DFT results

compound & space group & functional & remark & Ba2CaSnSe4–Ba2CaSnS4 mixing energy (P2/m endmembers as reference) [meV per atom] \\
\hline
Ba2CaSnSeS3 & Pm, monoclinic & HSE06 hybrid DFT & doubtful: it includes the strain energy of another functional's geometry & 6.785 \\